First-principles data

compound, space group, method, result
Ca6Pd2Si, P-62m, r2SCAN, elastic stiffness constant C11 54.5 GPa; elastic stiffness constant C12 36.5 GPa; elastic stiffness constant C13 29.9 GPa; elastic stiffness constant C33 60.6 GPa; elastic stiffness constant C44 25.8 GPa
K4CdV5O15Cl, "P4, No. 75", r2SCAN, in-plane (ab) electron effective mass 7.5 m_e
Zr4Sn2CN, "P-3m1, No. 164", r2SCAN, NN Zr–N separation 2.29 Å; NN Zr–C separation 2.30 Å; NN Zr–Sn separation 3.08 Å
Hf2CTe, "R3m, No. 160", r2SCAN, "plasma frequency 3.03 eV; Fermi velocity v_F (rms) 6.05 ×10⁵ m/s; resistivity–mean free path product (ρλ) 32.8 ×10⁻¹⁶ Ω m²; ħω_p,min 2.59 eV; Drude plasma energy (maximum over directions) 3.23 eV; electrical resistivity times electron mean free path (ρ·λ) for transport along the best axis 28.8 ×10⁻¹⁶ Ω m²"
TaMo9, "P21/m, No. 11", r2SCAN, Ta 5d partial density of states at the Fermi level per eV per Ta atom 0.34; Mo 4d partial density of states at the Fermi level per eV per Mo atom 0.47
Hf3Si, I4/mmm, r2SCAN, bulk resistivity times mean free path along the axis where the product is largest 19.1 ×10⁻¹⁶ Ω m²
CaAg2RuF8, P2/m, r2SCAN, hole effective mass along [001] 36 m_e
Ti3VTe6, "R-3, No. 148", r2SCAN+rVV10, μ_0M_s 0.23 T; spin polarization at the Fermi level 39 %